Calculated properties

HSE06 (relaxed in HSE06) gives O interstitial in 10:1:1 (In:Ga:Zn) amorphous In-Ga-Zn oxide (at a site where it rests at charge 0 as a peroxide ion, with O bonded to In at 2.24 Å, Ga at 2.26 Å, In at 2.27 Å, and O bonded to In at 2.14 Å, In at 2.29 Å) (remark: a learned potential made the glass; not checked against measurements, and a related check on crystals missed; one site in one model) an effective two-electron correlation energy (U_eff) of -0.65 eV. r2SCAN meta-GGA gives an O atom (bonded to 2 In and 2 Zn; 2.92 Å from the defect) at interstitial H (charge +1; as a hydroxyl; nearest metals Zn at 2.4 Å, In at 2.5 Å, Zn at 2.6 Å, In at 2.6 Å and In at 2.7 Å) in a-InZnO (In:Zn = 1:1) (remark: not checked against measurements; a learned potential made the glass; without the cell's charged background, about 0.2 eV higher per unit of positive charge; with the core hole its sign may differ) an O 1s binding energy shift without final-state effects, relative to the O average in the defect-free film of -0.06 eV and a defect-induced initial-state shift in the O 1s binding energy of the same atom of -0.08 eV. r²SCAN on r²SCAN+rVV10 geometries gives a surface N atom (bonded to H and Si, and to Si of the adsorbate; donating an H bond to N; level with the adsorbate-free surface's top heavy atom) beside the adsorbed product of the step N-H* + Si(OEt)4 → N-Si(OEt)3* + EtOH on β-Si3N4(0001) surface with 6.0 NH2 and 6.0 NH groups per nm² (adsorption density 0.67 nm⁻²) (remark: the product may have lower forms) a ground-state Bader charge of N of -2.02 e and a N Bader charge (core-hole state, incl. hole charge) of -1.59 e. LAK on r²SCAN geometries predicts that F-43m InAs containing 6.6×10²⁰ cm⁻³ of Si_In defects (3.7% of In sites) (neutral dopant repeated periodically, cell clamped at the dopant-free r2SCAN+rVV10 lattice, SO coupling ignored) (remark: not checked against measurements) has a dopant-induced shift of the lowest CBM sublevel of -0.188 eV, a spectral weight of the lowest sublevel of the split CBM of 88 %, a conduction band edge shift ΔEc on doping (second-lowest split level) of 0.724 eV and an unfolded spectral weight of the second-lowest component of the split conduction band minimum of 10 %. PBEsol ΔSCF on r²SCAN+rVV10 geometries gives an N atom (in a molecule with no bond to the surface; bonded to N and C; accepting an H bond from O) of intact adsorbed benzotriazole on (101)-oriented α-cristobalite SiO2 with a single-silanol surface concentration of 4.9 × 10¹⁴ cm⁻² (adsorption density 0.61 nm⁻²) (remark: its lab check passed, but had no case like this) a N 1s core-level binding energy (CLBE, from the surface's pre-adsorption vacuum level, aligned to one measured peak) of 405.55 eV. PBE0-D3(BJ)/SMD//B3LYP-D4 gives the Si-Si cleavage reaction between F⁻(aq) and the Si(OH)3-SiH3 cluster model of silicon (3 extra explicit H2O, [etchant] = 1 M, associative pathway) (remark: this method missed its lab check) a Δ‡G at 25 °C (greatest increase from the reactants or any preceding local minimum) of 51.3 kJ/mol and a log10 of the reaction rate per bond in 1/s from the Eyring equation at 25 °C with 1 M etchant of 3.8. LAK + Landauer transport gives Si substituting for Ni at the (110) twin boundary in MnP-type NiSi (2.94 solute atoms per nm²) (remark: the same calculation in r2SCAN missed its lab check on pure metals' clean boundaries; may not be converged) a ΔγGB (specific resistance change from the clean GB) of 0.13 fΩ m², a specific resistance (resistance × area) of 1.32 fΩ m², a R̄ of 44.2 % and a Landauer G/A of 0.3346 ×10¹⁵ S/m². rev-vdW-DF2 gives a 3-atom Cu cluster on hydroxylated monoclinic HfO2(-111), with 2.3 terminal OH and 2.3 bridging OH per nm² (lowest-energy isomer identified, without surface reaction) (remark: the same calculation in r2SCAN+rVV10 missed its lab check) a −E_form per atom of the adsorbed cluster, relative to isolated adatoms (positive = stable) of 1.00 eV, a single-atom removal energy, referenced to an isolated adatom on the surface of 0.81 eV, an energy per metal atom referenced to the bulk phase of the metal of 1.54 eV and an Eb/n relative to isolated gas-phase atoms (positive = bound) of 2.06 eV. rev-vdW-DF2 predicts that CCHC(CC)CHCHCC(a) → CCHCCHCHCC(a) + C2(a) on the ruthenium (0001) surface (remark: not checked against measurements) has a ΔE of reaction with adsorbates at infinite separation of 0.14 eV. PBEsol on r²SCAN geometries gives a Cu_W center in tungsten carbide (WC) (space group P-6m2) (remark: not checked against measurements) a dissolution energy of Cu with elemental bulk Cu and W as reference states of 4.66 eV. PW6B95-D3(BJ)//ωB97X-D3(BJ) gives the product complex of the gas-phase ligand exchange Rh(C2H4)2(acac) + BH3 → RhH(C2H4)2 + BH2OC(CH3)(CHC(CH3)(O)) (singlet; acac: acetylacetonate) (remark: not checked against measurements) an enthalpy change from the free reactants at 298 K of -120.0 kJ/mol. r²SCAN+rVV10 predicts that zinc blende AlN co-doped with 12.5% Mg and 12.5% Ti on the cation sites (0 GPa, Al36Mg6Ti6N48 quasirandom supercell, single configuration) has an average Bader charge of Al of 2.49 e, an average Bader charge of Ti of 2.02 e, an average Bader charge of Mg of 1.69 e and an average Bader charge of N of -2.33 e. r2SCAN meta-GGA predicts that an In atom (neighbours O at 2.06, 2.09, 2.11, 2.13 and 2.17 Å; nearest metal Ga at 2.86 Å; 4.71 Å from the defect) at an O vacancy holding one H (charge 0; as H on metal; the missing O was bonded to 1 In and 3 Zn; nearest metals Zn at 1.9 Å, Zn at 2.2 Å, In at 2.2 Å, Zn at 2.4 Å and Zn at 3.2 Å) in a-InGaZnO (In:Ga:Zn = 2:1:3) (remark: a learned potential made the glass; it may ionize in a larger cell; this form is never the stable one in HSE06) has a Ns↑ − Ns↓ in the atom's PAW sphere of 0.004 electrons, a np↑ − np↓ within the atomic PAW sphere of 0.003 electrons and a d-orbital spin population in the atom's PAW sphere of 0.001 electrons. collision-limit rate theory on ωB97M-V//ωB97X-D3(BJ) gives the ligand-exchange reaction CpNi(allyl) + BH3 → CpNiH + BH2CH2CHCH2 in the gas phase (remark: not checked against measurements; no saddle was found, and the real rate may be far lower; needs a change of spin, so may be far slower) a log10 of an upper bound on the reaction probability per collision (100 °C, triplet path, high-pressure limit) of -7.2, a log10 of an upper bound on the reaction probability per collision (200 °C, triplet path, high-pressure limit) of -5.0, a log10 of an upper bound on the reaction probability per collision (300 °C, triplet path, high-pressure limit) of -3.6 and a log10 of an upper bound on the reaction probability per collision (400 °C, triplet path, high-pressure limit) of -2.7. rev-vdW-DF2 gives the band of the N-H stretch of hydrogen-bonded NH2 bonded to Al (one mode per cell) at the reacting site after the step N-H* + SiMe3(NMe2) → N-SiMe3* + HNMe2 on AlN(10-10) with NH2 and H coadsorbed one per site on all first-layer Al and N atoms respectively (cell area 0.9 nm²) (remark: the product may have lower forms) a wave number (harmonic) of 3322 cm^-1. LAK on r²SCAN geometries gives an O atom (bonded to 2 In and 1 Ga; 3.87 Å from the defect) at an O vacancy holding one H (charge +1; as H on metal; the missing O was bonded to 2 In and 1 Ga; nearest metals Ga at 1.8 Å, In at 2.3 Å, In at 2.4 Å, Ga at 3.3 Å and Zn at 3.4 Å) in InGaZnO4 (amorphous, low density, 4.75 g/cm³) (remark: such values missed their lab check; a learned potential made the glass) an electric quadrupole coupling constant C_Q of the O-17 nucleus of 4.57 MHz. rev-vdW-DF2 gives an adsorbed copper cluster of 4 atoms on single-layer WS2 (lowest-energy isomer identified, without surface reaction) (remark: the same calculation in r2SCAN+rVV10 missed its lab check) a −E_form per atom of the adsorbed cluster, relative to isolated adatoms (positive = stable) of 0.90 eV, a single-atom removal energy, referenced to an isolated adatom on the surface of 1.46 eV, an energy per metal atom referenced to the bulk phase of the metal of 1.58 eV, an Eb/n relative to isolated gas-phase atoms (positive = bound) of 2.02 eV and a fragmentation energy into adsorbed clusters of 2 and 2 atoms of 1.33 eV. transition-state theory on ωB97M(2)//PBE0-D3(BJ) gives the gas-phase reaction SnMe3(NHEt) → SnMe3(NH2) + C2H4 (remark: not checked against measurements) a log10 k_uni (s⁻¹) in the high-pressure limit at 200 °C of -15.6, a log10 k_uni (s⁻¹) in the high-pressure limit at 300 °C of -10.6 and a log10 k_uni (s⁻¹) in the high-pressure limit at 400 °C of -7.1. PBE0-D3(BJ) predicts that the gas-phase reaction BeI2 → BeI + I has a Be-I bond length to the leaving ligand in the reactant of 2.159 Å, a Wiberg-Mayer bond order to the leaving group (total) of 0.66, a relaxed force constant (1/compliance constant) of the scissile bond of 208 N/m, a q_Bader(LG), reactant (LG = leaving group) of -0.81 e and a non-ZPE-corrected dissociation energy to fragments in their unrelaxed geometries of 412 kJ/mol. one-shot HSE06 on r²SCAN+rVV10 orbitals and geometries predicts that I41/amd TiO2 (anatase) as a freestanding (112) slab 6 cation layers thick (3 HF adsorbed on each surface per 29 Å² cell) (remark: not checked against measurements; these methods wrongly put other TiO2 phases below rutile) has an energy relative to bulk rutile (P42/mnm) and isolated HF at 0 K of -373.0 meV per cation and a bulk energy of the corresponding polymorph with respect to rutile (P42/mnm) of -90.5 meV per cation. DD-RSH-CAM predicts that P on In's site in zinc-blende InSb (space group F-43m) (remark: this method missed its lab check) has a minimum stable charge state of 0.00 e. transition-state theory on HSE06-D3(BJ)//r²SCAN+rVV10 gives the ligand transfer F* + Al(CH3)3 → CH3* + AlF(CH3)2, which hands CH3 to a top Al atom (originally bonded to 2 O and 2 F) on fluorinated α-Al2O3(0001), with 10.2 F per nm² (1.37 nm² cell) (remark: r2SCAN+rVV10 missed its lab check on barriers; a higher saddle may lie on the way; the products lie above the transition state; the saddle may be that of another motion; the starting site has a lower form) a lg(k/s⁻¹) at 150 °C, reactant already adsorbed of 10.6, a lg(k/s⁻¹) at 250 °C, reactant already adsorbed of 11.0 and a lg(k/s⁻¹) at 350 °C, reactant already adsorbed of 11.3. r²SCAN+rVV10//rev-vdW-DF2 predicts that *SiFN(CH3)2 → *N(CH3)2 + *SiF on the Si-terminated (112) facet of tetragonal-phase MoSi2 (remark: the same calculation in rev-vdW-DF2 missed its lab check; the surface itself rearranges; the top lies below the separated reactants or products) has an ETS − EIS, with the adsorbed reactant as initial state of 0.16 eV. optB88-vdW//rev-vdW-DF2 predicts that Al(CH3)3Cl_ads → Al(CH3)3_ads + Cl_ads on aluminum-terminated Al3Ti(110) (remark: the same calculation in rev-vdW-DF2 missed its lab check; only an estimate, as no saddle converged) has an ETS − EIS, with the adsorbed reactant as initial state of 0.25 eV.